Calculated properties

| Formula | Space group | Theory | Resistivity times mean free path along worst axis [×10⁻¹⁶ Ω m²] |
|---|---|---|---|
| Pd4 Ti3 Zn4 | Immm | r2SCAN | 224 |
| Al1 Hf4 In1 N2 | P-6m2 | r2SCAN | 31.7 |
| Ba3 In2 Sb4 | C2/m | r2SCAN+rVV10 | 920 |
| Cu1 Pt1 Ti1 | Cmcm | r2SCAN | 31.0 |
| Au6Zn8Sn | R-3 | r2SCAN | 19.3 |
| Ge1 La1 Zn3 | Cmcm | r2SCAN | 20.2 |
| As1 Ba8 Bi5 | I-4 | r2SCAN+rVV10 | 46.6 |
| Ga2 Si2 Sr1 | I4/mmm | r2SCAN | 64.8 |
| Ca1 In2 Pd5 | Immm | r2SCAN | 30.2 |
| Ba1 In4 Ir1 | Pmma | r2SCAN | 40.3 |
| Al1 Si1 Y2 | Pmc2<sub>1</sub> | r2SCAN | 179 |
| Ga1 In5 Mg8 | I-4 | r2SCAN | 18.5 |
| Co1 Y3 | Pnma | r2SCAN | 64.2 |
| Au1 P3 | Pmmn | r2SCAN | 64.8 |
| Cu1 Y8 | P-62m | r2SCAN | 94.3 |
| Mg5ZnAl2 | Cmcm | r2SCAN | 15.4 |
| Be3 Nb1 | R-3m | r2SCAN | 24.3 |
| Ti3PtC | Imma | r2SCAN | 32.5 |
| Ge1 Si2 Te3 Y6 | C2/m | r2SCAN+rVV10 | 89.4 |
| SrZnGaAl2 | I4mm | r2SCAN | 61.8 |
| Ba3 Te4 Y1 | Cmmm | r2SCAN+rVV10 | 42.8 |
| Au9 Mg2 Zn1 | P4/mmm | r2SCAN | 9.78 |
| C1 Sn1 Ta1 Ti1 | P-6m2 | r2SCAN | 31.7 |
| Co1 Nb4 Rh5 | P-1 | r2SCAN | 24.9 |
| PrCuIn | P-62m | r2SCAN | 35.8 |
| Sr2MnPd3Sb4 | P-4m2 | r2SCAN | 276 |
| C1 Ti3 | Immm | r2SCAN | 15.4 |
| Cu2Ag5 | C2/m | r2SCAN | 9.67 |
| Ag3 Ba2 Pd1 Sb4 | P-4m2 | r2SCAN+rVV10 | 43.9 |
| C4 Nb5 Ti1 | C2/m | r2SCAN | 32.1 |
| Au2 Ba6 Cu1 Pt1 | R3 | r2SCAN | 49.9 |
| Al7 Mn5 Zr1 | Cm | r2SCAN | 43.9 |